Simulation summary

- HgH4TeO6 (#33): r²SCAN+rVV10 EFG V_zz (Hg) -56.0 ×10²¹ V/m², electric field gradient asymmetry η at the mercury nucleus 0.06, Hg quadrupolar coupling magnitude 524 MHz, max. NQR freq. (Hg) 262 MHz
- SnAu (#62): r2SCAN EFG V_zz (Au) 9.51 ×10²¹ V/m², electric field gradient asymmetry η at the gold nucleus 0.37, Au quadrupolar coupling magnitude 126 MHz, max. NQR freq. (Au) 64.3 MHz
- RhHgRbF6 (#149): r2SCAN EFG V_zz (Hg) 16.5 ×10²¹ V/m², electric field gradient asymmetry η at the mercury nucleus 0.00
- PtPd3Ca6 (#11): r2SCAN EFG V_zz (Pt) -18.2 ×10²¹ V/m², electric field gradient asymmetry η at the platinum nucleus 0.75
- Au2AgPt (#8): r2SCAN EFG V_zz (Pt) -5.09 ×10²¹ V/m², electric field gradient asymmetry η at the platinum nucleus 0.32
- Mg2IrH5 (I4mm): r2SCAN EFG V_zz (Ir) -4.91 ×10²¹ V/m², electric field gradient asymmetry η at the iridium nucleus 0.00
- AuPtPdLa2 (#11): r2SCAN EFG V_zz (Au) -22.5 ×10²¹ V/m², electric field gradient asymmetry η at the gold nucleus 0.44, Au quadrupolar coupling magnitude 297 MHz, max. NQR freq. (Au) 153 MHz
- In2MgBa6 (#12): r2SCAN EFG V_zz (Mg) -1.85 ×10²¹ V/m², electric field gradient asymmetry η at the magnesium nucleus 0.00, Mg quadrupolar coupling magnitude 8.88 MHz, max. NQR freq. (Mg) 2.66 MHz, EFG V_zz (In) -5.11 ×10²¹ V/m², electric field gradient asymmetry η at the indium nucleus 0.45
- Sn4CuPtLa2 (#38): r2SCAN EFG V_zz (Pt) 1.49 ×10²¹ V/m², electric field gradient asymmetry η at the platinum nucleus 0.38, electric field gradient asymmetry η at the copper nucleus 0.06
- IrLa3Sb (#62): r²SCAN+rVV10 EFG V_zz (Ir) 47.2 ×10²¹ V/m², electric field gradient asymmetry η at the iridium nucleus 0.08, Ir quadrupolar coupling magnitude 931 MHz, max. NQR freq. (Ir) 466 MHz
- IrCoRbCl6 (#5): r²SCAN+U+rVV10 EFG V_zz (Ir) 1.90 ×10²¹ V/m², electric field gradient asymmetry η at the iridium nucleus 0.01, Ir quadrupolar coupling magnitude 37.5 MHz, max. NQR freq. (Ir) 18.8 MHz
- Au2CsPSe4 (#23): r²SCAN+rVV10 EFG V_zz (Au) -42.2 ×10²¹ V/m², electric field gradient asymmetry η at the gold nucleus 0.29
- PtRhFe2 (#65): r2SCAN EFG V_zz (Pt) -6.39 ×10²¹ V/m², electric field gradient asymmetry η at the platinum nucleus 0.49
- Ga2AgPt2 (#127): r2SCAN EFG V_zz (Pt) -11.6 ×10²¹ V/m², electric field gradient asymmetry η at the platinum nucleus 0.44
- La2Ir2Ge2C (C2/m): r2SCAN EFG V_zz (Ir) -5.59 ×10²¹ V/m², electric field gradient asymmetry η at the iridium nucleus 0.68
- Nb3Ir2Pd (P4/mmm): r2SCAN EFG V_zz (Ir) 4.27 ×10²¹ V/m², electric field gradient asymmetry η at the iridium nucleus 0.00, Ir quadrupolar coupling magnitude 84.2 MHz, max. NQR freq. (Ir) 42.1 MHz
- Sn4IrNi3Ca2 (#115): r2SCAN EFG V_zz (Ir) -2.48 ×10²¹ V/m², electric field gradient asymmetry η at the iridium nucleus 0.00
- YCu2PuO2S2 (P4mm): r2SCAN EFG V_zz (Y) 7.55 ×10²¹ V/m², electric field gradient asymmetry η at the yttrium nucleus 0.12, EFG V_zz (Cu) 0.59 ×10²¹ V/m², electric field gradient asymmetry η at the copper nucleus 0.64, Cu quadrupolar coupling magnitude 3.15 MHz, max. NQR freq. (Cu) 1.68 MHz
- La3IrSi2 (Pnma): r2SCAN EFG V_zz (Ir) 54.1 ×10²¹ V/m², electric field gradient asymmetry η at the iridium nucleus 0.25, Ir quadrupolar coupling magnitude 1067 MHz, max. NQR freq. (Ir) 539 MHz
- KHgBC4N4 (#14): r2SCAN EFG V_zz (Hg) -95.2 ×10²¹ V/m², electric field gradient asymmetry η at the mercury nucleus 0.01
- RhPtZn4Si2 (P-6m2): r2SCAN EFG V_zz (Pt) 14.0 ×10²¹ V/m², electric field gradient asymmetry η at the platinum nucleus 0.00
- NiAuZn (P21/m): r2SCAN EFG V_zz (Au) 8.87 ×10²¹ V/m², electric field gradient asymmetry η at the gold nucleus 0.40
- Au3Ca (#194): r2SCAN EFG V_zz (Au) 11.5 ×10²¹ V/m², electric field gradient asymmetry η at the gold nucleus 0.49
- PtCu2Si (#71): r2SCAN EFG V_zz (Pt) -23.1 ×10²¹ V/m², electric field gradient asymmetry η at the platinum nucleus 0.42
- ThCr2Si2-type Ir2YbSi2: r2SCAN EFG V_zz (Ir) 0.71 ×10²¹ V/m², electric field gradient asymmetry η at the iridium nucleus 0.00, Ir quadrupolar coupling magnitude 14.0 MHz, max. NQR freq. (Ir) 6.98 MHz, EFG V_zz (Si) 0.42 ×10²¹ V/m²
- AgPt6Mo (#123): r2SCAN EFG V_zz (Mo) 1.29 ×10²¹ V/m², Mo quadrupolar coupling magnitude 0.685 MHz, max. NQR freq. (Mo) 0.205 MHz
- Au2ZrSc (#123): r2SCAN EFG V_zz (Au) -9.40 ×10²¹ V/m², electric field gradient asymmetry η at the gold nucleus 0.00, Au quadrupolar coupling magnitude 124 MHz, max. NQR freq. (Au) 62.2 MHz
- IrRhSr2Si2 (#115): r²SCAN+rVV10 EFG V_zz (Ir) 7.33 ×10²¹ V/m², electric field gradient asymmetry η at the iridium nucleus 0.00, Ir quadrupolar coupling magnitude 145 MHz, max. NQR freq. (Ir) 72.4 MHz
- CuPt2Sc (#139): r2SCAN EFG V_zz (Pt) 25.2 ×10²¹ V/m², electric field gradient asymmetry η at the platinum nucleus 0.00
- Ir2Ca3Ge4 (#12): r2SCAN EFG V_zz (Ir) 9.88 ×10²¹ V/m², electric field gradient asymmetry η at the iridium nucleus 0.96, Ir quadrupolar coupling magnitude 195 MHz, max. NQR freq. (Ir) 112 MHz
- AuAg3F12 (#2): r2SCAN EFG V_zz (Au) -6.23 ×10²¹ V/m², electric field gradient asymmetry η at the gold nucleus 0.55, Au quadrupolar coupling magnitude 82.4 MHz, max. NQR freq. (Au) 43.3 MHz
- InAuZr2 (#139): r2SCAN EFG V_zz (Au) -16.9 ×10²¹ V/m², electric field gradient asymmetry η at the gold nucleus 0.00